We ran PBEsol on Fe2Se3 (R-3, #148) (NSP calculation) and found that its unit-cell edge length a is 6.054 Å, its unit cell dimension c is 14.97 Å, its crystallographic density Dx is 7.310 g cm⁻³ and its average distance from each atom to its closest neighbor is 2.344 Å.